Mg3Al in P6_3/mmc, #194
functional: DFT-r2SCAN
imaginary part of the dielectric constant due to interband transitions at 3 eV: 5.0
imaginary part of the dielectric constant due to interband transitions at 5 eV: 0.81